clean (100)-oriented TiN surface, MoO2Br2 adsorbed on a full inhibitor layer of acetic acid (bound by AcOH → C2H3O2* + ½ H2; 5.6 per nm²), in-plane cell area 1.78 nm², pressure of the gas 10 Pa | transition-state theory on rev-vdW-DF2//r2SCAN+rVV10 (remark: not checked against measurements; the adsorbed precursor is ionized, so this holds only at about one per cell; with estimated vibrations) | log10 of the equilibrium fractional coverage of the molecular (non-dissociated) precursor state at 400 °C, ignoring its reactions: -9.1
otherwise H-covered Si(110), band of the symmetric Si-H stretch of SiH3 bonded to Si (one mode per cell) at the reacting site before the step Si2H5* → SiH* + SiH4(g) (at two bonded surface atoms (Si-Si2H5 and Si-H)), 1.3 nm² cell | GGA-PBEsol | harmonic wavenumber: 2134 1/cm